DFT results

K2NaSbO4 in I-4, (100) surface, 9.2 Å film
functional: r2SCAN
remark: doubtful: it includes the strain energy of another functional's geometry
surface energy: 0.38 J/m2

LaAu2GaSi in No. 129, (100) slab, thickness t = 4.3 Å
functional: HISS
remark: doubtful: it includes the strain energy of another functional's geometry
surface energy: 1.24 J/m2

Rh2Si in No. 62, (100) slab, thickness t = 10.7 Å
functional: r2SCAN
surface energy: 2.34 J/m2

ordered In0.5Ga0.5As0.25Sb0.75 in No. 156, (11-20) slab, thickness t = 11.0 Å
functional: SCAN+rVV10
remark: doubtful: it includes the strain energy of another functional's geometry
surface energy: 0.42 J/m2

YAg8 in No. 139, (110) slab, thickness t = 6.2 Å
functional: r2SCAN
surface energy: 0.93 J/m2

Ta5Mo4Pt in No. 123, (101) slab, thickness t = 9.5 Å
functional: EAM (force field)
surface energy: 2.47 J/m2

LuCo2Ge2 in No. 139, (100) slab, thickness t = 3.9 Å
functional: r2SCAN
surface energy: 1.81 J/m2

W4B3 in No. 12, (110) slab, thickness t = 11.8 Å
functional: MS0
remark: doubtful: it includes the strain energy of another functional's geometry
surface energy: 3.73 J/m2

Sc5Co4Sn in P4/mmm, (110) surface, 4.3 Å film
functional: HSE12s
remark: doubtful: it includes the strain energy of another functional's geometry
surface energy: 1.60 J/m2

CdSiPAs in No. 9, (010) slab, thickness t = 12.2 Å
functional: r2SCAN+D3(BJ)
remark: doubtful: it includes the strain energy of another functional's geometry
surface energy: 0.87 J/m2

Ru4Rh in P-3m1, (10-10) surface, 9.3 Å film
functional: WC
remark: doubtful: it includes the strain energy of another functional's geometry
surface energy: 3.20 J/m2

Sc2S3 in No. 15, (010) slab, thickness t = 16.3 Å
functional: r2SCAN+D3(BJ)
surface energy: 0.71 J/m2